{"formula": "ZrSi2O6", "sg": "C2/c", "xc": "a fit to the RPA's screening (on r²SCAN's bands)", "inverse range of the screening [Å⁻¹]": 1.37}
{"formula": "Ba2CdTe3", "sg": "Pnma", "xc": "a fit to the RPA's screening (on r²SCAN's bands)", "inverse range of the screening [Å⁻¹]": 1.16}
{"formula": "NaInSe2", "sg": "I-42d", "xc": "a fit to the RPA's screening (on r²SCAN's bands)", "inverse range of the screening [Å⁻¹]": 1.11}
{"formula": "BeCdGe2As4", "sg": "I-4", "xc": "a fit to the RPA's screening (on r²SCAN's bands)", "inverse range of the screening [Å⁻¹]": 1.20}
{"formula": "NaSrBO3 (sodium strontium orthoborate)", "sg": "P21/c", "xc": "a fit to the RPA's screening (on r²SCAN's bands)", "inverse range of the screening [Å⁻¹]": 1.42}
{"formula": "Tl2HgSnSe4", "sg": "I-42m", "xc": "a fit to the RPA's screening (on r²SCAN's bands)", "inverse range of the screening [Å⁻¹]": 1.20}
{"formula": "Ca4ZnO5", "sg": "R-3m", "xc": "a fit to the RPA's screening (on r²SCAN's bands)", "inverse range of the screening [Å⁻¹]": 1.46}
{"formula": "SmBiS3", "sg": "Pnma", "xc": "a fit to the RPA's screening (on r²SCAN's bands)", "inverse range of the screening [Å⁻¹]": 1.26}
{"formula": "ilmenite-type cadmium metagermanate", "xc": "a fit to the RPA's screening (on r²SCAN's bands)", "inverse range of the screening [Å⁻¹]": 1.47}
{"formula": "SnGeS3", "sg": "P21/c", "xc": "a fit to the RPA's screening (on r²SCAN's bands)", "inverse range of the screening [Å⁻¹]": 1.21}
{"formula": "MgSnP2", "sg": "I-42d", "xc": "a fit to the RPA's screening (on r²SCAN's bands)", "inverse range of the screening [Å⁻¹]": 1.17}
{"formula": "CuSbS3", "sg": "R-3", "xc": "a fit to the RPA's screening (on r²SCAN's bands)", "inverse range of the screening [Å⁻¹]": 1.26}
{"formula": "Na2Hg2Se3", "sg": "C2/c", "xc": "a fit to the RPA's screening (on r²SCAN's bands)", "inverse range of the screening [Å⁻¹]": 1.11}
{"formula": "Y2ZrO5", "sg": "C2/c", "xc": "a fit to the RPA's screening (on r²SCAN's bands)", "inverse range of the screening [Å⁻¹]": 1.41}
{"formula": "HfWO4", "sg": "P-1", "xc": "a fit to the RPA's screening (on r²SCAN's bands)", "inverse range of the screening [Å⁻¹]": 1.44}
{"formula": "In2AlN3", "sg": "Cmc21", "xc": "a fit to the RPA's screening (on r²SCAN's bands)", "inverse range of the screening [Å⁻¹]": 1.35}